Within B2GP-PLYP-D3(BJ)//ωB97X-D3(BJ), gaseous PtF6 (name: platinum hexafluoride) (remark: the singlet is spin-contaminated, so the true gap is probably about twice this) is found to have an electronic energy of the singlet relative to the triplet of 0.14 eV. Trimethylaluminium adsorbed on bare Ru(0001) (1.01 nm² cell) was studied in r²SCAN+rVV10, where its shortest distance from the molecule's Al to the surface's Ru equals 2.47 Å, its shortest distance from the molecule's C to the surface's Ru equals 2.33 Å, its elongation of the molecule's most stretched Al-C bond on adsorption equals 8 % and its net Bader charge of the adsorbed molecule equals 0.41 e.